First-principles data

orthorhombic TiRhZn [Cmcm]; GGA-PBEsol; heat of formation -0.6 eV atom⁻¹
rocksalt potassium bromide [Fm-3m], neutral bromine vacancy, 54-atom cell; r²SCAN; calculated maximum gap around the Fermi energy 4.045 eV; calculated HOMO-LUMO gap 0.618 eV [experiment: undoped KBr (Fm-3m): band gap = 7.4 eV]